Simulation summary

[PBEsol] TaNaO₂S (P4/mmm, no. 123): cell parameter a = 3.916 Å, unit-cell edge length c = 4.948 Å, D_calc = 5.863 g/cm3, average nearest-neighbour interatomic distance = 2.224 Å
[PBEsol] Cs4SnGeBr12 (R-3m): cell parameter a = 7.599 Å, unit-cell edge length c = 37.12 Å, D_calc = 4.513 g/cm3, average nearest-neighbour interatomic distance = 2.831 Å, shortest Ge nearest-neighbour distance = 2.496 Å, maximum first-shell Ge–neighbour separation r_max = 2.496 Å
[PBE] AlB₄P₅ (Cm, no. 8): cell parameter a = 11.09 Å, b = 3.320 Å, unit-cell edge length c = 8.248 Å, D_calc = 2.808 g/cm3, average nearest-neighbour interatomic distance = 2.013 Å, β angle of the conventional unit cell = 118.8 deg
[r²SCAN] Ga₅BN₄As₂ (P3m1, no. 156): cell parameter a = 3.335 Å, unit-cell edge length c = 16.80 Å, D_calc = 5.800 g/cm3, average nearest-neighbour interatomic distance = 1.943 Å
[PBEsol] CaCeAl₂O₆ (calcium cerium aluminum oxide) (R32, no. 155), at 2 GPa: cell parameter a = 5.264 Å, unit-cell edge length c = 12.72 Å, D_calc = 5.388 g/cm3, average nearest-neighbour interatomic distance = 1.960 Å, average Al-site bond length (6 nearest neighbors) = 1.889 Å
[PBEsol] Ni₇Si₄ (nickel silicide) (P6̄m2, no. 187), +3% biaxial strain in the (0001) plane: cell parameter a = 3.936 Å, unit-cell edge length c = 9.546 Å, D_calc = 6.782 g/cm3, average nearest-neighbour interatomic distance = 2.312 Å, shortest Ni nearest-neighbour distance = 2.273 Å, maximum first-shell Ni–neighbour separation r_max = 2.596 Å
[PBEsol] NaYPd₁₀ intermetallic (P6/mmm, no. 191), +1.6% uniaxial strain along [0001]: cell parameter a = 5.187 Å, unit-cell edge length c = 8.925 Å, D_calc = 9.390 g/cm3, average nearest-neighbour interatomic distance = 2.692 Å, shortest Na nearest-neighbour distance = 2.995 Å, maximum first-shell Na–neighbour separation r_max = 2.995 Å
[PBEsol] Co₂NCl (P3m1, no. 156): cell parameter a = 3.115 Å, unit-cell edge length c = 5.838 Å, D_calc = 5.662 g/cm3, average nearest-neighbour interatomic distance = 1.908 Å